Calculated properties

With G0W0@ωB97X-D3(BJ)//ωB97X-D3(BJ), we obtain for gaseous AlCl2(iPr-amd) (name: dichloro(N,N'-diisopropylacetamidinato)aluminium) (remark: not checked against measurements) a binding energy of occupied level 26 (counted from the highest, with levels of like energy grouped) of 27.5 eV and a binding energy of occupied level 27 (counted from the highest, with levels of like energy grouped) of 30.1 eV.
With G0W0@ωB97X-D3(BJ)//ωB97X-D3(BJ), we obtain for gaseous Ga(CH2Ph)Cl2 (name: (benzyl)dichlorogallium) (remark: not checked against measurements) a binding energy of occupied level 26 (counted from the highest, with levels of like energy grouped) of 27.4 eV.